Calculated properties

## hexagonal TlScS2 [P6_3/mmc], applied [0001]–[1-100] shear of +5.4%
optB88-vdW results
CBM effective mass: 0.99 m_e

## rhombohedral ordered In1.5Al0.5PBi [R3m]
DFT-PBEsol results
elastic modulus C33: 86.53 GPa
elastic modulus C44: 15.50 GPa
VRH Poisson's ratio: 0.340
isotropic aggregate VP: 3.497 km/s
polycrystalline transverse sound velocity: 1.722 km/s
Debye characteristic temperature from elastic data: 185.0 K